Computed values

When the point defect Pb_Al in B2 PdAl (site fraction 1/16) is calculated with AM05, the average DOS within approximately ±0.4 eV of the Fermi level is 0.343 states/eV per atom.
We ran PBEsol on the tetragonal Sc2TiAs3 (1 1 0) surface (space group I4/mmm) (8.0 Å thick film) and found that its surface energy is 0.72 J m⁻².
We ran HSE06 on the (110) surface of BaSrPdAg (space group F-43m) (10.8 Å film) (remark: doubtful: it includes the strain energy of another functional's geometry) and found that its surface energy is 0.40 J m⁻².
We ran PET-OMAD-S (machine-learned potential) on tetragonal Hf3ZrPt4Pd8 (space group I4/mmm) and found that its aggregate shear-wave velocity VS is 2.534 km s⁻¹ and its ΘD (elastic) is 336.8 K.
When the monoclinic Pt5Ge2 (1 1 0) surface (space group C2/c) (9.9 Å thick film) is calculated with PET-MAD-S 1.6 (machine-learned potential) (remark: doubtful), the surface energy is 1.70 J m⁻².
When the (010) surface of Ga6P2As3Sb (space group Cm) (6.0 Å film) is calculated with mBEEF, the electron affinity is 4.60 eV.
When the neutral point defect Rh_Au (site 1 of 2) in rhombohedral Ba8RhAu4 (space group R-3m) (supercell size: 26 atoms, reference: pure elements) is calculated with PBEsol, the formation energy is 1.73 eV.
When HfTiW2O8 (space group Cm) is calculated with r²SCAN, the ΔE_mix vs. C2/m HfWO4 and C2/m TiWO4 is 10.14 meV/atom.
When Sc5RhGa4 (space group P4/mmm) is calculated with PBEsol (remark: doubtful), the average DOS within approximately ±0.2 eV of the Fermi level is 0.447 states/eV per atom.
We ran r²SCAN on the rhombohedral LaFe2Si (11-20) surface (space group R3m) (3.9 Å thick film) and found that its magnetic moment is 1.24 μB/atom.
When orthorhombic Nb6Mo5Ti (space group Immm) is calculated with r²SCAN, the theoretical band gap Eg is 0.00 eV.
When V2CoPd (space group P4/mmm) is calculated with r²SCAN, the theoretical band gap Eg is 0.00 eV.